According to r2SCAN+rVV10, the strontium tin selenide SrSn3Se4 (space group R-3m, no. 166) has an E_form of -0.90 eV atom⁻¹.

At the DFT (r2SCAN) level, Pd2AgHg (space group P4/mmm) shows a K0 of 135 GPa.